Compound  Case  Theory  Ru-C bond length within the adsorbate [Å]
Ru(0001) surface with adsorbed Ru(acac)(CO)2  acac: acetylacetonate  rev-vdW-DF2  2.04